Calculated properties

| formula | space group | functional | result |
|---|---|---|---|
| Br6CeLa | P-6, #174 | r2SCAN+U | mean Bader basin volume V_Bader of La 20.9 Å^3; mean Bader basin volume V_Bader of Ce 20.3 Å^3; mean Bader basin volume V_Bader of Br 33.5 Å^3 |
| Li2PaRb2Se4 | C2/m, #12 | r2SCAN+rVV10 | mean Bader basin volume V_Bader of Rb 28.8 Å^3; mean Bader basin volume V_Bader of Li 3.6 Å^3; mean Bader basin volume V_Bader of Pa 21.6 Å^3; mean Bader basin volume V_Bader of Se 40.4 Å^3 |
| Bi3CaSr | Pnna, #52 | r2SCAN+rVV10 | mean Bader basin volume V_Bader of Sr 21.5 Å^3; mean Bader basin volume V_Bader of Ca 15.8 Å^3; mean Bader basin volume V_Bader of Bi 42.9 Å^3 |
| BCs2GaSe4 | C2, #5 | r2SCAN+rVV10 | mean Bader basin volume V_Bader of Cs 39.0 Å^3; mean Bader basin volume V_Bader of Ga 14.4 Å^3; mean Bader basin volume V_Bader of B 7.1 Å^3; mean Bader basin volume V_Bader of Se 37.5 Å^3 |
| As2BaO8Si | C2/m, #12 | r2SCAN | mean Bader basin volume V_Bader of Ba 24.8 Å^3; mean Bader basin volume V_Bader of Si 2.5 Å^3; mean Bader basin volume V_Bader of As 7.6 Å^3; mean Bader basin volume V_Bader of O 14.6 Å^3 |
| CrP8W3 | Cm, #8 | r2SCAN | mean Bader basin volume V_Bader of W 13.1 Å^3; mean Bader basin volume V_Bader of Cr 9.1 Å^3; mean Bader basin volume V_Bader of P 15.6 Å^3 |
| Ba2PuS6Sc | P2_1/c, #14 | r2SCAN+rVV10 | mean Bader basin volume V_Bader of Ba 26.6 Å^3; mean Bader basin volume V_Bader of Sc 10.0 Å^3; mean Bader basin volume V_Bader of Pu 17.3 Å^3; mean Bader basin volume V_Bader of S 29.1 Å^3 |
| BaO4Re | I4_1/a, #88 | r2SCAN | mean Bader basin volume V_Bader of Ba 23.8 Å^3; mean Bader basin volume V_Bader of Re 13.0 Å^3; mean Bader basin volume V_Bader of O 16.3 Å^3 |